{"compound": "UCuPO", "space_group": "P4/nmm", "system": "(100) surface, 3.7 Å film", "method": "PBEsol+SOC", "remark": "doubtful: the cells may be in different spin or electronic states, so their differences needn't come from the stated change", "near-Fermi-level density of states (DOS, window half-width ≈ 0.2 eV) [states/eV per atom]": 1.284, "highest spin moment of any atom [Bohr magnetons]": 1.574, "maximum absolute local orbital moment [Bohr magnetons]": 1.797}
{"compound": "Ir2ZrCa", "space_group": "P4/mmm, No. 123", "system": "neutral Zr antisite on the Ir site (Zr(Ir)), 32-atom supercell, referenced to the pure elements", "method": "HSE", "remark": "doubtful: it includes the strain energy of another functional's geometry", "energy of formation [eV]": 2.84}
{"compound": "Cu4Mg2Ca", "system": "(100)-oriented slab, thickness t ≈ 13 Å (ordered-cell indices)", "method": "r²SCAN", "work function Φ [eV]": 3.99}
{"compound": "W3Mo2GeSi9", "space_group": "Fmm2", "system": "neutral Ge-on-W antisite (next to 3 Ge and 7 Si), 45-atom cell, from the pure elements", "method": "r²SCAN", "energy of formation [eV]": 5.60}